DFT results

Q: What does PET-MAD-S 1.6 (machine-learned potential) give for Sc5InN6 (space group P4/mmm) (under biaxial strain of -3% in the (001) plane)?
A: The strain energy per atom is 31.25 meV per atom and the average in-plane stress (tensile positive) is -15.73 GPa.

Task: estimate the vdW-DF-cx result for tetradymite-type Sb2SeTe2 (space group R-3m) (-3% biaxial strain in the (11-20) plane).
Answer: strain energy per atom 15.23 meV per atom and average in-plane stress (tensile positive) -2.830 GPa